Simulation summary

Within PBE0-D3(BJ)//ωB97X-D3(BJ), the gas-phase reaction Ru(cyclo[CHCHCHCHN])(EtCp) + SiF(OSiH3)3 → Ru(EtCp)F + Si(OSiH3)3(cyclo[NCHCHCHCH]) (second reactant: a molecular model of a fluoride; surface modeled: silica) (remark: not checked against measurements) is found to have a H(products) − H(reactants) at 298 K of 232.3 kJ/mol. Within r2SCAN, a Zn atom (bonded to 4 O; 3.39 Å from the defect) at an O vacancy holding one H (charge +1; as H on metal; the missing O was bonded to 3 In; nearest metals In at 2.1 Å, In at 2.3 Å, In at 2.6 Å, In at 2.9 Å and In at 3.3 Å) in amorphous In-Ga-Zn-O (In:Ga:Zn = 5:1:6) (remark: not checked against measurements; a learned potential made the glass; without the cell's charged background, about 0.2 eV higher per unit of positive charge; with the core hole its sign may differ) is found to have an initial-state Zn 1s core-level binding energy shift relative to the Zn average in the defect-free film of 0.20 eV and an initial-state zinc 1s core-electron binding energy minus that of the same atom without the defect of 0.02 eV. Within r2SCAN, Cu self-diffusion along the coincidence interface of Cu(111) with Ti(0001) (heterointerface cell of 4:3 surface cells at 30°, Ti lattice strained to fit by -0.6% and -0.6%) (remark: this method missed its lab check; an idealized interface; may depend on the cell's width) is found to have a migration energy of the Cu self-interstitial atom (SIA) in the [-101] direction of 0.62 eV and a migration energy of the Cu self-interstitial atom (SIA) in the [1-21] direction of 0.62 eV. Within ωB97M-V//ωB97X-D3(BJ), the gas-phase dissociative electron attachment e⁻ + InHF2 → InF2 + H⁻ (remark: not checked against measurements) is found to have a thermodynamic threshold (T = 0 K) of 2.18 eV.